DFT results

vanadium molybdenum carbide (V2Mo2C3) (C2/m, monoclinic), (001) facet, 5.1 Å slab by GGA-PBEsol → work function 3.84 eV